Ir2InGa in P4/mmm
functional: DFT-r2SCAN
formation energy from the elements: -0.31 eV/atom

orthorhombic KLiSr2(O2)F4 in #36
functional: r2SCAN+rVV10
formation energy from the elements: -3.02 eV/atom

Mg(OH)Br in P3m1
functional: DFT-r2SCAN
formation energy from the elements: -1.77 eV/atom

Ba2Y9B12 in P321
functional: r2SCAN+rVV10
formation energy from the elements: -0.41 eV/atom

trigonal Na2Ni3Ge4 in #164
functional: r2SCAN+rVV10
formation energy from the elements: -0.09 eV/atom

tetragonal Ca5Mg4(AsO4)6 in #98
functional: DFT-r2SCAN
formation energy from the elements: -2.40 eV/atom

monoclinic SiPSe in #5
functional: r2SCAN+rVV10
formation energy from the elements: -0.31 eV/atom

monoclinic FeAl7(BAs4O16)(AsO4)5 in #5
functional: r2SCAN+U
formation energy from the elements: -2.14 eV/atom